Task: estimate the DFT-HSE06 result for interstitial H near the interface of pseudomorphic Al0.5Ga0.5N on GaN(0001) (2.7 Å into the GaN from interface 1, the Ga face, (0001), of GaN against Al0.5Ga0.5N, bonded to 1 N at charge +1, bonded to 3 Ga at charge -1) (remark: one site in one model).
Answer: net spin moment, q = 0 1 μB, IAO charge of the H atom, charge state 0 0.05 e and maximum Hirshfeld spin moment on a single atom (H), charge state 0 0.36 μB

Q: What does DFT-HSE06 give for a Si dangling bond (backed by three Si) with Sb in place of the Si near the interface of SiO2 on Si0.75Ge0.25(001) strained to Si (0.8 Å into the Si0.75Ge0.25 from interface 2) (remark: one site in one model)?
A: The net spin moment, q = 0 is 0.00 μB, the nearest-neighbor distance of the Sb atom, to Si, charge state 0 is 2.595 Å and the IAO charge of the Sb atom, charge state 0 is 0.09 e.